1. C2 Hf1 N3 Ti4 (I4mm, no. 107): r2SCAN+D3(BJ)-ATM mean density of states in a window of roughly ±0.2 eV centred on EF 0.332 states/eV per atom
2. PtNiCu3 (Imm2), (110) surface, 8.4 Å film: AM05 mean density of states in a window of roughly ±0.2 eV centred on EF 0.782 states/eV per atom